Computed values

An O atom (bonded to 1 In and 2 Ga; 2.20 Å from the defect) at an O vacancy (charge +2; the missing O was bonded to 2 In and 1 Zn; nearest metals Zn at 2.0 Å, In at 2.0 Å, In at 2.6 Å, Ga at 3.1 Å and Ga at 3.2 Å) in amorphous InGaZnO4 (cooled at 270 K/ps) was studied in r2SCAN (remark: not checked against measurements; a learned potential made the glass; without the cell's charged background, about 0.2 eV higher per unit of positive charge; with the core hole its sign may differ), where its ΔE_B(O 1s, initial state) with respect to the pristine-film O average equals 0.44 eV and its initial-state chemical shift of the O 1s XPS binding energy from the same atom's defect-free value equals 0.46 eV.